Computed values

monoclinic ZnSnSbAs (Cc, No. 9), point defect C_As; DFT-HSE06; (0/-1) thermodynamic transition level above the valence band edge 0.01 eV; (0/-1) thermodynamic transition level below the conduction band edge 0.50 eV
monoclinic Zn3SeS2(010) surface (Cc, No. 9), Zn2SeS-terminated, with Zn2S2 beneath, from the bulk band edges; DFT-HSE06; valence band maximum below the vacuum level 6.6 eV
monoclinic HZO (Pc, No. 7), V_O-H_i complex, an ordered alloy; DFT-r2SCAN (remark: the atom fills the vacancy); metastable (+2/+1) thermodynamic transition level above the valence band edge 0.39 eV; metastable (+1/0) thermodynamic transition level above the valence band edge 4.15 eV; metastable (0/-1) thermodynamic transition level above the valence band edge 4.04 eV
güggenite (Cu2MgO3), (100)-oriented surface, Cu2MgO3-terminated, with Cu2MgO3 beneath, from the bulk band edges; DFT-HSE06; valence band maximum below the vacuum level 5.6 eV
Ga0.938Fe0.062P (F-43m), random alloy; DFT-r2SCAN; enthalpy of formation -0.5 eV atom⁻¹
PtS0.229Se1.771 (P-3m1, No. 164), substitutionally disordered alloy; r2SCAN+rVV10; mean separation between nearest-neighbor platinum and selenium atoms 2.51 angstrom; mean separation between nearest-neighbor platinum and sulfur atoms 2.41 angstrom
A15 V3Ir(111) surface (Pm-3n, No. 223), terminated by half a plane of Ir, with 3 V beneath; DFT-r2SCAN; half the trace of the surface stress tensor (tensile positive) 2.9 N/m
orthorhombic AgZnPS4 (Pna2_1, No. 33), self-trapped electron polaron; DFT-r2SCAN; E_trap 0.32 eV; energy level below the conduction band minimum 1.32 eV; strain energy of the distorted lattice 1.00 eV
cubic zinc rhodium oxide (Fd-3m, No. 227), self-trapped electron polaron; DFT-r2SCAN (remark: no self-trapped carrier was found); E_trap 0.00 eV
V4Co5Sb5 (I-4), (312) surface, ending in Co over V4Co3Sb4; DFT-r2SCAN; workfunction 4.4 eV
Ta5Al3C (P63/mcm), (10-11) surface, ending in half a plane of TaAl over TaAl and Ta2C; DFT-r2SCAN; workfunction 4.3 eV
cubic GaMo4Te4Se4 (F-43m, No. 216), point defect V_Te^0, Te-rich; DFT-r2SCAN; formation enthalpy 2.2 eV